Formula  Space group  Method  Result
Y2Sb2O  C2/m  r2SCAN+rVV10  per-atom electron population of the occupied O(2p) states 4.9; centre of gravity of the occupied O 2p states with respect to the Fermi energy -5.33 eV
CaCo2Mn4O12  C2  r2SCAN+U+rVV10  per-atom electron population of the occupied Co(3d) states 7.2; centroid of the occupied Co 3d PDOS (E_VBM = 0) -2.14 eV; per-atom electron population of the occupied Mn(3d) states 4.8; centroid of the occupied Mn 3d PDOS (E_VBM = 0) -4.15 eV; per-atom electron population of the occupied O(2p) states 4.9; centroid of the occupied O 2p PDOS (E_VBM = 0) -3.31 eV
KTl2GaI4  P2/m  r2SCAN+rVV10  per-atom electron population of the occupied K(3p) states 6.0; centroid of the occupied K 3p PDOS (E_VBM = 0) -13.44 eV; per-atom electron population of the occupied Tl(6s) states 2.0; centroid of the occupied Tl 6s PDOS (E_VBM = 0) -4.42 eV; per-atom electron population of the occupied Tl(6p) states 0.9; per-atom electron population of the occupied Ga(4s) states 2.0
LaNi4Al6  P-6m2  r²SCAN  per-atom electron population of the occupied La(5d) states 2.4; centre of gravity of the occupied La 5d states with respect to the Fermi energy -2.45 eV; per-atom electron population of the occupied La(4f) states 0.2; centre of gravity of the occupied La 4f states with respect to the Fermi energy -1.63 eV; per-atom electron population of the occupied Ni(3d) states 8.9; centre of gravity of the occupied Ni 3d states with respect to the Fermi energy -2.08 eV